First-principles data

Li2ThN2 (P-3, #147) by r2SCAN -> r2SCAN-calculated ε_inf 6.31